Crystal	Symmetry	Theory	Theoretical VBM–CBM gap [eV]
Li2Ga2SiS6	#9	r2SCAN+SOC	3.01